Computed values

SevenNet-0 (machine-learned potential) run on ZrSnSe4 (space group I-4, No. 82), +3% biaxial strain in the (110) plane finished: total energy per atom referenced to zero strain = 2.851 meV/atom, mean in-plane stress σ∥ (positive = tensile) = 0.488 GPa
DFT (PBE) run on Sr2NiTeO6 (space group I4/m) (remark: not the ground state; doubtful: it includes the strain energy of another functional's geometry) finished: formation energy per atom = -1.8 eV/atom
PBE+D3(BJ) run on ordered TiSe1.5Te0.5 (space group P3m1, No. 156), -0.5% biaxial strain in the (0001) plane finished: strain along the (0001) plane normal = 0.441 %
PET-OMat-S (machine-learned potential) run on GeSe, sheet, -1.5% biaxial strain in its plane finished: total energy per atom referenced to zero strain = 3.152 meV/atom, mean in-plane 2D stress (positive = tensile) = -0.825 N/m
DFT-LDA run on WReS4 (space group P-6m2, No. 187) finished: magnetic moment per atom = 0.0 Bohr magnetons per atom
DFT (PBE) run on MgZnSi2O6 (space group R3, No. 146) finished: calculated minimum direct band gap = 4.451 eV
PBE+D3(BJ) run on TaNb3S8 (space group P2/m) finished: density of electronic states g(E) within roughly 0.4 eV on either side of the Fermi level = 0.477 states/eV per atom
PET-MAD-S 1.6 (machine-learned potential) run on In2GaAlAs4 (space group Pmm2, No. 25), -2.4% biaxial strain in the (100) plane, other dimensions held finished: total energy per atom referenced to zero strain = 14.09 meV/atom, mean in-plane stress σ∥ (positive = tensile) = -3.870 GPa
DFT (PBE) run on Li2TaNbO6 (space group R3, No. 146), +1.6% uniaxial strain along [0001] finished: hole effective mass mh* harmonically averaged over directions = 1.814 m₀, total energy per atom referenced to zero strain = 1.575 meV/atom, applied uniaxial stress (σ > 0 for tension) = 3.172 GPa
PBE+D3(BJ) run on Ba3Si2 (space group P43212, No. 96) finished: formation energy per atom = -0.4 eV/atom
PET-OMat-S (machine-learned potential) run on InGaSTe (space group Fmmm, No. 69), at 1 GPa finished: mean atomic volume = 27 A^3/atom
PET-OMat-S (machine-learned potential) run on MnZnSe2 (space group P3m1, No. 156) finished: formation energy per atom = -0.5 eV/atom